Computed values

Calculations on the Bi self-interstitial in Bi₄V₂O₁₁ [P1̄] (in the growth that favours it most) with r2SCAN with HSE06 band edges (remark: further charges may be stable) yield a ΔH_f (E_F = E_VBM + E_g/2) of 1.69 eV.
Calculations on the (211) surface of KO3 [I4/mcm] (ending in O over 2 K, from the bulk band edges) with r²SCAN yield an electron affinity χ of 3.70 eV.
With HSE06, we obtain for a Li atom occupying a Ga lattice site complexed with a Zn atom occupying a Ga lattice site in GaN (remark: the host may rearrange around Li_Ga–Zn_Ga(0)) a binding energy E_b for Li_Ga⁰ + Zn_Ga⁰ -> (Li_Ga–Zn_Ga)⁰ (> 0 is attractive) of 0.96 eV.
With r2SCAN+rVV10, we obtain for the CsCu₂Br₃ (010) surface [Cmcm] (Cs termination above Br) an outward displacement of the outermost Cs atoms relative to the slab centre of -0.46 Å.